We ran r²SCAN+rVV10 on the reaction HfCl4 → HfCl3* + Cl* at a full inhibitor layer of butylphosphonic acid (bound by BuPO3H2 → PC4H10O3* + ½ H2; 5.7 per nm²), less one molecule per cell, on bare Ru(0001) slab (cell footprint 1.57 nm²) (remark: the inhibitors move aside, over an unknown barrier; the reference layer relaxed to a lower form) and found that its transition-state Hf–Cl distance (reacting atoms) is 2.76 Å and its transition-state Cl–Ru distance (reacting atoms) is 3.36 Å.